formula, symmetry, case, functional, remark, result
diamond cubic Si, Fd-3m, "Te on Si's site next to Zn on Si's site, charge +1, spin 1/2, about Cs symmetry", PBEsol on HSE06 geometries, probably depends on the cell's size, net spin on all the Si atoms 0.92 electrons; net spin on all the Te atoms 0.01 electrons; net spin on all the Zn atoms 0.07 electrons
aluminum antimonide, -, Er replacing Al (Er_Al), DD-RSH-CAM, -, "distance from the Er atom to its nearest neighbour, Sb (charge 0) 2.90 Å; displacement of the Er atom from the lattice site (charge 0) 0.23 Å"
C diffusion in fcc Au (bulk), -, -, RPBE, the same calculation in r2SCAN missed its lab check, migration barrier of the interstitial C 0.49 eV
α-cristobalite SiO₂(101) with single silanols (one OH per surface Si) at 4.9 per nm², -, "reaction O-WCl4* + H2O2 → O-WCl3(OOH)* + HCl (co-reactant's ligand exchange; following O-H* + WCl5 → O-WCl4* + HCl; the grafted W is bonded to one O and one OH of the surface), 1.63 nm² cell", r²SCAN+rVV10, the saddle may be that of another motion, Bader charge of the reacting W atom at the transition state 2.50 e; Bader charge of the reacting Cl atom at the transition state -0.42 e
Sc, P63/mmc, "cleavage on the (0001) plane, cut between atomic planes 2.59 Å apart", RPBE on rescaled r²SCAN geometries, not checked against measurements, "relaxed work of separation (both faces together, in the 1×1 cell) 2.35 J/m²; rigid work of separation (both faces together, unrelaxed) 2.37 J/m²; peak traction (in rigid separation, estimated at r2SCAN's peak opening) 9.59 GPa"
NaCl-type MgO–BeO superlattice with (001) orientation, -, "2 and 1 cation planes in turn, stress-free, space group Cm", PBEsol, not checked against measurements; the rock-salt cell is probably only metastable; functionals give different forms of the rock-salt cell, "lowest zone-center optical phonon (24-atom cell, no LO-TO splitting) 86 cm-1; highest zone-center optical phonon (24-atom cell, no LO-TO splitting) 948 cm-1"
transition state of the gas-phase protolysis TaCp(CO)4 + HI → TaI(CO)4 + CpH, -, singlet path, ωB97X-D3(BJ), -, Ta-C distance (breaking bond) 2.34 Å; Ta-C Mayer bond order (breaking bond) 1.91; H-I distance (breaking bond) 2.33 Å; H-I Mayer bond order (breaking bond) 0.34; Ta-I distance (forming bond) 3.95 Å; Ta-I Mayer bond order (forming bond) 0.16
hafnon (hafnium silicate), -, "P–N complex (P_Si–N_O), charge +1, spin 1/2, about Cs symmetry, nucleus: Hf with 7 O at 2.11 to 2.42 Å and 1 N at 2.32 Å, 2.32 Å from the atom with the most spin", PBEsol on HSE06 geometries, the isotropic part lacks core polarization, isotropic ¹⁷⁷Hf hyperfine coupling a -12.9 MHz; axial ¹⁷⁷Hf hyperfine coupling b (A∥ = a + 2b) -0.53 MHz
bare Cu(111), -, "F atom (bonded to Nb; F-Nb 1.84 Å) of intact adsorbed NbF5, coverage 1.14 per nm²", r²SCAN on r²SCAN+rVV10 geometries, -, Bader charge of F (ground state) -0.58 e
monoclinic IGZO, "P2/m, monoclinic", "Li–Hf complex (Li_Zn–Hf_In), Ga and Zn ordered in rows, charge +1, spin 1/2, on the In site with 6 O at a mean 2.19 Å, about C1 symmetry, nucleus: O with 2 Ga at 1.97 Å and 1 Li at 2.14 Å, with the most spin", HSE06, -, net p spin on the atom (in its PAW sphere) 0.660 electrons
"chlorinated α-Al2O3(0001), with 5.1 terminal Cl and 5.1 bridging OH per nm²", -, "reaction O-H* + HfCl4 → O-HfCl3* + HCl (first ligand exchange), 1.37 nm² cell", r²SCAN+rVV10, this method missed its lab check on barriers, activation barrier (from the adsorbed state) 1.96 eV; transition-state energy (relative to the separated reactants) 1.60 eV; reverse barrier (from an intermediate) 0.28 eV
the reaction Si3H8* → SiH3SiH2SiH2* + H* on Si-terminated PtSi(011) (axes b < a < c) precovered with 15.8 Si per nm², -, 1.58 nm² cell, rev-vdW-DF2, not checked against measurements; the surface itself rearranges; the layer rearranges into a lower form than its reference; an adsorbed state may be short-lived; the search may have missed a lower arrangement of the layer, reaction energy (each species adsorbed separately) -1.36 eV